DFT results

Zr6MnSn2 (P-62m), at 2 GPa; SOGGA11; DOS within ~0.2 eV of E_F 1.117 states/eV per atom
CoNi4Ru2Al4 (P3m1); AM05 (remark: doubtful: it includes the strain energy of another functional's geometry); E_f -0.28 eV per atom
ordered Hf1.5Ti0.5Cu (Amm2); r²SCAN; volume 17.7 Å³/atom
V4O9 (Pnma), +1.5% uniaxial strain along [010], other dimensions held; HISS; largest local magnetic moment (spin contribution) 0.835 Bohr magnetons; E_strain 2.772 meV/atom; σ_uniaxial (tensile > 0) 5.107 GPa
Li2SrSnSe4 (I-42m); PET-MAD-S 1.6 (machine-learned potential); volume 25.6 Å³/atom
GaAl2P3 (P3m1), +1.6% uniaxial strain along [0001]; MACE-MPA-0 (machine-learned potential) (remark: without LO-TO splitting); highest-frequency Γ mode without LO–TO splitting 427 cm-1
Ca4Mg2As2BiSb (Cm), -0.5% uniaxial strain along [001]; HSE; calculated lowest direct band-gap energy E_dir 1.659 eV
stannous oxide (I4/m), +2.4% biaxial strain in the (100) plane; rev-vdW-DF2; directionally averaged hole effective mass (harmonic mean) 1.109 m₀; E_strain 3.097 meV/atom; mean in-plane stress σ_∥ (positive = tensile) 1.012 GPa